{"compound": "Ir", "space_group": "Fm-3m", "system": "Br trapped at a vacancy", "method": "DFT (r2SCAN)", "remark": "not checked against measurements; the small cell strains the interstitial, raising its energy", "log₁₀(N_vac/N_host) for a trapped Br fraction of 0.5 at T = 100 °C": -107.7, "log₁₀(N_vac/N_host) for a trapped Br fraction of 0.5 at T = 400 °C": -60.6, "log₁₀(N_vac/N_host) for a trapped Br fraction of 0.5 at T = 800 °C": -38.8}
{"compound": "TiSi₂", "space_group": "Fddd, orthorhombic", "system": "Br bound to the Ti vacancy", "method": "r²SCAN+rVV10 on rescaled r²SCAN geometries", "remark": "not checked against measurements", "log₁₀(N_vac/N_host) for a trapped Br fraction of 0.5 at T = 100 °C": -36.1, "log₁₀(N_vac/N_host) for a trapped Br fraction of 0.5 at T = 400 °C": -20.4, "log₁₀(N_vac/N_host) for a trapped Br fraction of 0.5 at T = 800 °C": -13.1}